Calculated properties

r²SCAN+rVV10 gives amorphous Al59Ge41 oxide (remark: a learned potential made the glass; this method failed its lab check; its conductivities tend to be low) a Allen-Feldman thermal conductivity (600 K) of 1.16 W/(m K).

r²SCAN+rVV10 predicts that amorphous indium zinc tin oxide (In$_{0.7}$Zn$_{0.2}$Sn$_{0.1}$O$_{1.45}$) (remark: a learned potential made the glass; this method failed its lab check; its conductivities tend to be low) has a Allen-Feldman thermal conductivity (600 K) of 0.879 W/(m K).

r²SCAN+rVV10 predicts that amorphous C83Si17 at 2.318 g/cm³ (remark: a learned potential made the glass; this method failed its lab check; its conductivities tend to be low) has a Allen-Feldman thermal conductivity (600 K) of 1.69 W/(m K).

r²SCAN+rVV10 predicts that amorphous Si$_{0.536}$C$_{0.214}$N$_{0.25}$:H (16 at.% H, 2.093 g/cm3) (remark: a learned potential made the glass; this method failed its lab check; its conductivities tend to be low) has a Allen-Feldman thermal conductivity (600 K) of 0.869 W/(m K).